Simulation summary

1. FeTlSe2 in No. 12: DFT-r2SCAN energy of formation -0.49 eV/atom
2. CrCo2LiO4 in No. 13: r2SCAN+U energy of formation -1.78 eV/atom
3. RhKCs2F6 in No. 225: DFT-r2SCAN energy of formation -2.66 eV/atom
4. LaSbO3 in P21/c: r2SCAN+rVV10 energy of formation -2.65 eV/atom